| crystal | symmetry | theory | remark | result |
|---|---|---|---|---|
| MgSiAs2 | Pna21 | r²SCAN-L | - | volume 23 Å3/atom |
| CdLaMg2P3 | P6_3/mmc, No. 194 | GGA-PBEsol | - | elastic constant C13 32.98 GPa; elastic constant C33 103.4 GPa; elastic constant C44 25.40 GPa; Poisson's ratio (Hill) 0.279; longitudinal wave speed cL in a polycrystal 5.266 km/s; polycrystalline transverse sound velocity 2.914 km/s |
| InRu2Y3 | P4/mmm, No. 123 | GGA-PBEsol | without LO-TO splitting | highest phonon wavenumber at q = 0 (without LO–TO splitting) 218 cm⁻¹ |
| Cu2Si | Fm-3m, No. 225 | HISS | - | volume 14 Å3/atom |